First-principles data

[GGA-PBE] Cu₂Al₃ [No. 164], (0001) biaxial strain, ε_∥ = +1.6%, ε_⊥ = 0: mean nearest-neighbour distance = 2.489 Å, shortest Cu nearest-neighbour distance = 2.472 Å, first-shell Cu bond distance (max.) = 2.909 Å
[GGA-PBE] MnP-type NiSi [Pnma], -1.5% biaxial strain in the (100) plane, other dimensions held: mean nearest-neighbour distance = 2.274 Å, shortest Ni nearest-neighbour distance = 2.274 Å, first-shell Ni bond distance (max.) = 2.689 Å
[GGA-PBE] TiVO₄ [No. 119], +3.6% strain along the [001] axis, no transverse cell relaxation: mean nearest-neighbour distance = 1.940 Å, shortest O nearest-neighbour distance = 1.932 Å, first-shell O bond distance (max.) = 2.047 Å
[GGA-PBE] As₂STe₂, two-dimensional structure: mean nearest-neighbour distance = 2.749 Å, z_max − z_min of the atomic positions = 6.716 Å, unit-cell parameter a = 3.936 Å, average first-shell bond length around the As site = 2.788 Å